compound & space group & method & formation energy [eV per atom] \\
\hline
B$_{15}$Na & Imma & HSEsol & -0.05 \\